| crystal | case | theory | remark | Ta 4f7/2 BE shift from Ta with 5 bonded Cl neighbors in TaCl$_5$ vapor (WF of the adsorbate-free surface added) [eV] | Ta 4f7/2 binding-energy shift excluding final-state relaxation, with the pre-adsorption surface work function added (reference: Ta bonded to 5 Cl in gas-phase TaCl$_5$) [eV] | final-state (FS) term of the Ta 4f7/2 CLS (ref. Ta bound to 5 Cl in TaCl$_5$ gas, adsorbate-free surface WF added) [eV] |
|---|---|---|---|---|---|---|
| clean cubic TaN(100) in a distorted geometry | Ta atom (bonded to 5 Cl, and to N and 2 Ta of the surface) of intact adsorbed TaCl5, areal coverage of 0.65 per square nanometer | r2SCAN ΔSCF on r2SCAN+rVV10 geometries | not checked against measurements; the thin slab distorts; the surface is metastable, as it has a lower form; the slab is probably too thin, so it may be 0.4 eV off; less sure for a transition metal in a compound | -6.80 | -3.52 | -3.28 |